{"compound": "gaseous RhCl(NH2)", "system": "name: amidochlororhodium", "method": "binary-encounter-Bethe (BEB) theory on Hartree-Fock orbitals with an ωB97M-V threshold", "remark": "not checked against measurements; Hartree-Fock's electronic state may differ from DFT's; a ground state's spin is unsure", "electron-impact ionisation rate coefficient for Maxwellian electrons at kT = 2 eV [m³/s]": 3.5e-16, "electron-impact ionisation rate coefficient for Maxwellian electrons at kT = 3 eV [m³/s]": 2.7e-15, "electron-impact ionisation rate coefficient for Maxwellian electrons at kT = 5 eV [m³/s]": 1.6e-14, "electron-impact ionisation rate coefficient for Maxwellian electrons at kT = 10 eV [m³/s]": 8e-14}
{"compound": "tetragonal (P42/nmc) ZrO2 with Ti on 12.5% of the cation sites", "system": "clamped to the polar phase's (111) plane at 0% biaxial strain, in its own lowest orientation, one quasi-random Zr28Ti4O64 cell", "method": "r²SCAN+rVV10", "remark": "not checked against measurements; the tetragonal cell is distorted, and is tetragonal only on average", "smallest pseudocubic lattice constant [Å]": 5.046, "intermediate-length cell edge in the pseudocubic setting [Å]": 5.059, "largest pseudocubic lattice parameter [Å]": 5.257}